DFT results

Calculations on Ru_Hf in monoclinic HfO2 (P21/c, monoclinic) (spin-polarized, total moment 1 μB at charge state -1 and 0 μB at charge state -2) with HISS (remark: the host also self-traps holes; such values missed their lab check) yield a spectral width of the emission at T = 0 K (h⁺ capture, initial q = -2) of 0.55 eV.
With DFT-HSE06, we obtain for Re_Si in β-Si3N4 (spin-polarized, total moment 2 μB at charge state +1 and 1 μB at charge state 0) (remark: such values missed their lab check) an emission linewidth at 0 K for electron capture by the +1 charge state of 0.47 eV and a spectral width of the emission at T = 0 K (h⁺ capture, initial q = 0) of 0.48 eV.
Calculations on Si_i in 4H-SiC (P63mc, hexagonal) (net magnetization 0 μB (q = +4), 1 μB (q = +3), metastable geometry for q = +4) with HISS (remark: one charge is never the lowest (negative U); an unsure charge correction; such values missed their lab check) yield an emission linewidth at 0 K for electron capture by the +4 charge state of 0.39 eV.
With DFT-HSE06, we obtain for Mg_Si in Si (spin-polarized, total moment 3 μB at charge state +1 and 2 μB at charge state 0) (remark: the spin is unsure; such values missed their lab check) an emission linewidth at 0 K for electron capture by the +1 charge state of 0.14 eV.
Calculations on Si_N in GaN (net magnetization 1 μB (q = +2), 2 μB (q = +1), metastable geometry for q = +2) with DFT-HSE06 (remark: one charge is never the lowest (negative U); the same atoms are lower as another defect; such values missed their lab check) yield an emission linewidth at 0 K for electron capture by the +2 charge state of 0.32 eV.